First-principles data

silicon-I, Co_Si defect, charge 0, spin 1/2, about C3v symmetry, nucleus: Si with 1 Co at 2.33 Å and 3 Si at 2.34 to 2.38 Å, 2.33 Å from the atom with the most spin, mean of 3 alike
functional: DFT-HSE06
remark: not fully relaxed; may be spin-contaminated; the isotropic part lacks core polarization
²⁹Si A-tensor principal component of least magnitude: 76.2 MHz
²⁹Si principal hyperfine coupling constant (intermediate in magnitude): 76.4 MHz
largest-magnitude principal value of the ²⁹Si hyperfine tensor: 146 MHz